Calculated properties

Task: estimate the DFT-r2SCAN result for orthorhombic Cu4 Np1 Si2 [Cmmm].
Answer: ΔE_f -0.3 eV/atom